formula & symmetry & case & method & result \\
\hline
Ti$_3$Ru(110) slab & P4/mmm & 6.4 Å thick & DFT-HSE06 & density of electronic states g(E) within roughly 0.2 eV on either side of the Fermi level 0.736 states/eV per atom \\
Al$_2$MoO$_6$(100) slab & P4$_2$/mnm & 9.0 Å thick & MS1 & electron affinity 6.5 eV \\